Simulation summary

We ran r2SCAN on ZrNb2AlB8 (P6/mmm) and found that its ωp is 5.11 eV, its Fermi velocity vF (rms) is 6.65 ×10⁵ m/s, its resistivity–mean free path product (ρλ) is 13.3 ×10⁻¹⁶ Ω m², its lowest free-carrier plasma energy is 4.41 eV, its maximum plasma energy ħω_p is 5.42 eV and its figure of merit ρλ along the optimal transport axis is 11.9 ×10⁻¹⁶ Ω m².
We ran r2SCAN on V2PtN (P63/mmc) and found that its ωp is 4.79 eV, its Fermi velocity vF (rms) is 3.99 ×10⁵ m/s, its resistivity–mean free path product (ρλ) is 8.98 ×10⁻¹⁶ Ω m², its lowest free-carrier plasma energy is 4.11 eV, its maximum plasma energy ħω_p is 5.10 eV and its figure of merit ρλ along the optimal transport axis is 7.98 ×10⁻¹⁶ Ω m².
We ran r2SCAN on A15 Mo3Ga (Pm-3n) and found that its ωp is 4.33 eV, its Fermi velocity vF (rms) is 4.87 ×10⁵ m/s and its resistivity–mean free path product (ρλ) is 13.3 ×10⁻¹⁶ Ω m².
When PdGaAl (I4mm) is calculated with r2SCAN, the ωp is 6.89 eV, the Fermi velocity vF (rms) is 11.1 ×10⁵ m/s, the resistivity–mean free path product (ρλ) is 11.7 ×10⁻¹⁶ Ω m², the lowest free-carrier plasma energy is 4.34 eV, the maximum plasma energy ħω_p is 7.86 eV and the figure of merit ρλ along the optimal transport axis is 9.19 ×10⁻¹⁶ Ω m².
We ran r2SCAN on BaCo2P2 (I4/mmm) and found that its ωp is 4.23 eV, its Fermi velocity vF (rms) is 5.05 ×10⁵ m/s, its resistivity–mean free path product (ρλ) is 14.7 ×10⁻¹⁶ Ω m², its lowest free-carrier plasma energy is 2.52 eV, its maximum plasma energy ħω_p is 4.86 eV and its figure of merit ρλ along the optimal transport axis is 11.1 ×10⁻¹⁶ Ω m².
When YZr2Rh2 (I4/mmm) is calculated with r2SCAN, the ωp is 3.26 eV, the Fermi velocity vF (rms) is 3.49 ×10⁵ m/s, the resistivity–mean free path product (ρλ) is 17.5 ×10⁻¹⁶ Ω m², the lowest free-carrier plasma energy is 3.12 eV, the maximum plasma energy ħω_p is 3.52 eV and the figure of merit ρλ along the optimal transport axis is 15.8 ×10⁻¹⁶ Ω m².
We ran r2SCAN on La2Zn3InAl4 (P-4m2) and found that its ωp is 3.80 eV, its Fermi velocity vF (rms) is 7.06 ×10⁵ m/s, its resistivity–mean free path product (ρλ) is 26.0 ×10⁻¹⁶ Ω m², its lowest free-carrier plasma energy is 2.89 eV, its maximum plasma energy ħω_p is 4.19 eV and its figure of merit ρλ along the optimal transport axis is 22.9 ×10⁻¹⁶ Ω m².
When La2FeAuN (P4/mmm) is calculated with r2SCAN, the ωp is 2.89 eV, the Fermi velocity vF (rms) is 3.47 ×10⁵ m/s, the resistivity–mean free path product (ρλ) is 22.4 ×10⁻¹⁶ Ω m², the lowest free-carrier plasma energy is 2.85 eV, the maximum plasma energy ħω_p is 2.98 eV and the figure of merit ρλ along the optimal transport axis is 22.2 ×10⁻¹⁶ Ω m².
We ran r2SCAN on AuGa (Cmcm) and found that its ωp is 6.77 eV, its Fermi velocity vF (rms) is 10.5 ×10⁵ m/s, its resistivity–mean free path product (ρλ) is 11.8 ×10⁻¹⁶ Ω m², its lowest free-carrier plasma energy is 6.06 eV, its maximum plasma energy ħω_p is 7.84 eV and its figure of merit ρλ along the optimal transport axis is 9.14 ×10⁻¹⁶ Ω m².
When Sr2NiPt (R3m) is calculated with r2SCAN+rVV10, the ωp is 2.68 eV, the Fermi velocity vF (rms) is 4.94 ×10⁵ m/s, the resistivity–mean free path product (ρλ) is 37.3 ×10⁻¹⁶ Ω m², the lowest free-carrier plasma energy is 2.54 eV, the maximum plasma energy ħω_p is 2.74 eV and the figure of merit ρλ along the optimal transport axis is 32.4 ×10⁻¹⁶ Ω m².
When Ba3IrZn (P21/m) is calculated with r2SCAN+rVV10, the ωp is 2.01 eV, the Fermi velocity vF (rms) is 2.94 ×10⁵ m/s, the resistivity–mean free path product (ρλ) is 38.7 ×10⁻¹⁶ Ω m², the lowest free-carrier plasma energy is 1.84 eV, the maximum plasma energy ħω_p is 2.24 eV and the figure of merit ρλ along the optimal transport axis is 33.2 ×10⁻¹⁶ Ω m².
When Ba8IrAg2 (C2/m) is calculated with r2SCAN+rVV10, the ωp is 1.36 eV, the Fermi velocity vF (rms) is 2.39 ×10⁵ m/s, the resistivity–mean free path product (ρλ) is 68.4 ×10⁻¹⁶ Ω m², the lowest free-carrier plasma energy is 1.28 eV, the maximum plasma energy ħω_p is 1.41 eV and the figure of merit ρλ along the optimal transport axis is 63.3 ×10⁻¹⁶ Ω m².
When La4Ir2Au5 (P2/m) is calculated with r2SCAN, the ωp is 2.71 eV, the Fermi velocity vF (rms) is 3.81 ×10⁵ m/s, the resistivity–mean free path product (ρλ) is 28.3 ×10⁻¹⁶ Ω m², the lowest free-carrier plasma energy is 2.04 eV, the maximum plasma energy ħω_p is 3.38 eV and the figure of merit ρλ along the optimal transport axis is 21.8 ×10⁻¹⁶ Ω m².
When La6P2NSe3 (C2/m) is calculated with r2SCAN+rVV10, the ωp is 3.45 eV, the Fermi velocity vF (rms) is 5.48 ×10⁵ m/s, the resistivity–mean free path product (ρλ) is 23.5 ×10⁻¹⁶ Ω m², the lowest free-carrier plasma energy is 3.04 eV, the maximum plasma energy ħω_p is 3.68 eV and the figure of merit ρλ along the optimal transport axis is 21.3 ×10⁻¹⁶ Ω m².
We ran r2SCAN on ScHf4Rh5 (P4/mmm) and found that its ωp is 5.79 eV, its Fermi velocity vF (rms) is 5.13 ×10⁵ m/s, its resistivity–mean free path product (ρλ) is 8.02 ×10⁻¹⁶ Ω m², its lowest free-carrier plasma energy is 5.71 eV, its maximum plasma energy ħω_p is 5.83 eV and its figure of merit ρλ along the optimal transport axis is 7.62 ×10⁻¹⁶ Ω m².
We ran r2SCAN on MnPt9Sn2 (P4/mmm) and found that its ωp is 3.28 eV, its Fermi velocity vF (rms) is 3.26 ×10⁵ m/s, its resistivity–mean free path product (ρλ) is 16.4 ×10⁻¹⁶ Ω m², its lowest free-carrier plasma energy is 2.64 eV, its maximum plasma energy ħω_p is 3.56 eV and its figure of merit ρλ along the optimal transport axis is 14.4 ×10⁻¹⁶ Ω m².
When Mn2RuIr6 (P-1) is calculated with r2SCAN, the ωp is 2.58 eV, the Fermi velocity vF (rms) is 1.96 ×10⁵ m/s, the resistivity–mean free path product (ρλ) is 16.1 ×10⁻¹⁶ Ω m², the lowest free-carrier plasma energy is 2.38 eV, the maximum plasma energy ħω_p is 2.81 eV and the figure of merit ρλ along the optimal transport axis is 13.9 ×10⁻¹⁶ Ω m².
We ran r2SCAN on BaPdInGa (R3m) and found that its ωp is 4.36 eV, its Fermi velocity vF (rms) is 5.02 ×10⁵ m/s, its resistivity–mean free path product (ρλ) is 15.5 ×10⁻¹⁶ Ω m², its lowest free-carrier plasma energy is 3.10 eV, its maximum plasma energy ħω_p is 4.87 eV and its figure of merit ρλ along the optimal transport axis is 13.9 ×10⁻¹⁶ Ω m².
When K3Ag2F7 (Ccce) is calculated with r2SCAN, the ωp is 2.43 eV, the Fermi velocity vF (rms) is 4.20 ×10⁵ m/s, the resistivity–mean free path product (ρλ) is 35.9 ×10⁻¹⁶ Ω m², the lowest free-carrier plasma energy is 0.10 eV, the maximum plasma energy ħω_p is 2.99 eV and the figure of merit ρλ along the optimal transport axis is 23.8 ×10⁻¹⁶ Ω m².
When BaGa2Al (Pnma) is calculated with r2SCAN, the ωp is 2.37 eV, the Fermi velocity vF (rms) is 3.83 ×10⁵ m/s, the resistivity–mean free path product (ρλ) is 36.2 ×10⁻¹⁶ Ω m², the lowest free-carrier plasma energy is 1.58 eV, the maximum plasma energy ħω_p is 3.41 eV and the figure of merit ρλ along the optimal transport axis is 18.8 ×10⁻¹⁶ Ω m².
When Sc2MgZrN (P4/mmm) is calculated with r2SCAN, the ωp is 3.06 eV, the Fermi velocity vF (rms) is 3.98 ×10⁵ m/s, the resistivity–mean free path product (ρλ) is 21.2 ×10⁻¹⁶ Ω m², the lowest free-carrier plasma energy is 2.69 eV, the maximum plasma energy ħω_p is 3.69 eV and the figure of merit ρλ along the optimal transport axis is 14.9 ×10⁻¹⁶ Ω m².
When La3Rh6Ge5 (Pmmn) is calculated with r2SCAN, the ωp is 2.53 eV, the Fermi velocity vF (rms) is 3.45 ×10⁵ m/s, the resistivity–mean free path product (ρλ) is 28.2 ×10⁻¹⁶ Ω m², the lowest free-carrier plasma energy is 2.08 eV, the maximum plasma energy ħω_p is 3.14 eV and the figure of merit ρλ along the optimal transport axis is 19.4 ×10⁻¹⁶ Ω m².
We ran r2SCAN+rVV10 on La3CSb (Cmcm) and found that its ωp is 1.68 eV, its Fermi velocity vF (rms) is 2.18 ×10⁵ m/s, its resistivity–mean free path product (ρλ) is 41.6 ×10⁻¹⁶ Ω m², its lowest free-carrier plasma energy is 1.32 eV, its maximum plasma energy ħω_p is 1.84 eV and its figure of merit ρλ along the optimal transport axis is 35.0 ×10⁻¹⁶ Ω m².
We ran r2SCAN+rVV10 on Ba2MnS4 (I4/mmm) and found that its ωp is 2.20 eV, its Fermi velocity vF (rms) is 2.54 ×10⁵ m/s, its resistivity–mean free path product (ρλ) is 34.8 ×10⁻¹⁶ Ω m², its lowest free-carrier plasma energy is 1.21 eV, its maximum plasma energy ħω_p is 2.56 eV and its figure of merit ρλ along the optimal transport axis is 29.1 ×10⁻¹⁶ Ω m².
When RhTi3Te6 (R-3) is calculated with r2SCAN, the ωp is 2.29 eV, the Fermi velocity vF (rms) is 2.91 ×10⁵ m/s, the resistivity–mean free path product (ρλ) is 29.0 ×10⁻¹⁶ Ω m², the lowest free-carrier plasma energy is 2.14 eV, the maximum plasma energy ħω_p is 2.37 eV and the figure of merit ρλ along the optimal transport axis is 27.5 ×10⁻¹⁶ Ω m².
When Y3Sc2Mg (P4/mmm) is calculated with r2SCAN, the ωp is 2.26 eV, the Fermi velocity vF (rms) is 2.88 ×10⁵ m/s, the resistivity–mean free path product (ρλ) is 29.5 ×10⁻¹⁶ Ω m², the lowest free-carrier plasma energy is 1.67 eV, the maximum plasma energy ħω_p is 2.50 eV and the figure of merit ρλ along the optimal transport axis is 24.5 ×10⁻¹⁶ Ω m².
We ran r2SCAN on Zr4AuZnC2 (P-6m2) and found that its ωp is 3.15 eV, its Fermi velocity vF (rms) is 3.19 ×10⁵ m/s, its resistivity–mean free path product (ρλ) is 18.5 ×10⁻¹⁶ Ω m², its lowest free-carrier plasma energy is 1.92 eV, its maximum plasma energy ħω_p is 3.61 eV and its figure of merit ρλ along the optimal transport axis is 14.2 ×10⁻¹⁶ Ω m².
When CaMgAg4Ga2 (R-3m) is calculated with r2SCAN, the ωp is 6.27 eV, the Fermi velocity vF (rms) is 9.46 ×10⁵ m/s, the resistivity–mean free path product (ρλ) is 12.4 ×10⁻¹⁶ Ω m², the lowest free-carrier plasma energy is 5.35 eV, the maximum plasma energy ħω_p is 6.68 eV and the figure of merit ρλ along the optimal transport axis is 10.9 ×10⁻¹⁶ Ω m².
We ran r2SCAN on Ho5Au2Bi (I4/mcm) and found that its ωp is 2.23 eV, its Fermi velocity vF (rms) is 2.48 ×10⁵ m/s, its resistivity–mean free path product (ρλ) is 26.7 ×10⁻¹⁶ Ω m², its lowest free-carrier plasma energy is 2.02 eV, its maximum plasma energy ħω_p is 2.59 eV and its figure of merit ρλ along the optimal transport axis is 21.5 ×10⁻¹⁶ Ω m².
When V2FePd5 (Pbam) is calculated with r2SCAN, the ωp is 3.09 eV, the Fermi velocity vF (rms) is 2.83 ×10⁵ m/s, the resistivity–mean free path product (ρλ) is 19.6 ×10⁻¹⁶ Ω m², the lowest free-carrier plasma energy is 2.89 eV, the maximum plasma energy ħω_p is 3.34 eV and the figure of merit ρλ along the optimal transport axis is 16.1 ×10⁻¹⁶ Ω m².
We ran r2SCAN on CaZn2Si2 (P4/nmm) and found that its ωp is 4.95 eV, its Fermi velocity vF (rms) is 10.1 ×10⁵ m/s, its resistivity–mean free path product (ρλ) is 22.0 ×10⁻¹⁶ Ω m², its lowest free-carrier plasma energy is 1.85 eV, its maximum plasma energy ħω_p is 5.92 eV and its figure of merit ρλ along the optimal transport axis is 15.8 ×10⁻¹⁶ Ω m².
We ran r2SCAN on In4Ge (C2/m) and found that its ωp is 8.44 eV, its Fermi velocity vF (rms) is 13.3 ×10⁵ m/s, its resistivity–mean free path product (ρλ) is 9.63 ×10⁻¹⁶ Ω m², its lowest free-carrier plasma energy is 7.98 eV, its maximum plasma energy ħω_p is 8.67 eV and its figure of merit ρλ along the optimal transport axis is 9.05 ×10⁻¹⁶ Ω m².